Calculated properties

[r2SCAN meta-GGA] cubic VRu3C (Pm-3m, no. 221): shear modulus = 165 GPa, Young's modulus = 413 GPa
[r2SCAN meta-GGA] cubic Ru2ZrSi (Fm-3m, no. 225): shear modulus = 113 GPa, Young's modulus = 292 GPa
[r²SCAN+rVV10] orthorhombic CuMgHg2GaTe5 (C222_1, no. 20): shear modulus = 17 GPa, Young's modulus = 45 GPa
[r²SCAN+rVV10] rhombohedral NaGaGeSi2As2 (R3m, no. 160): shear modulus = 33 GPa, Young's modulus = 81 GPa
[r2SCAN meta-GGA] tetragonal Li4ReO5 (I4/m, no. 87): shear modulus = 69 GPa, Young's modulus = 165 GPa
[r²SCAN+D4] monoclinic TiSe5 (P2_1/m, no. 11): shear modulus = 13 GPa, Young's modulus = 32 GPa
[r²SCAN+U] rhombohedral NiGe(BO3)2 (R-3, no. 148): shear modulus = 112 GPa, Young's modulus = 281 GPa
[r²SCAN+U] Y8Cu7MgO20 (P1): shear modulus = 55 GPa, Young's modulus = 144 GPa
[r2SCAN meta-GGA] CaYMgSi2 (Pnma): shear modulus = 53 GPa, Young's modulus = 125 GPa
[r2SCAN meta-GGA] monoclinic Y2Hf2N3 (C2/m, no. 12): shear modulus = 114 GPa, Young's modulus = 278 GPa
[r2SCAN meta-GGA] orthorhombic LiGdTi2O6 (Cmc2_1, no. 36): shear modulus = 70 GPa, Young's modulus = 181 GPa
[r²SCAN+rVV10] hexagonal KNbS2 (P6_3/mmc, no. 194): shear modulus = 51 GPa, Young's modulus = 126 GPa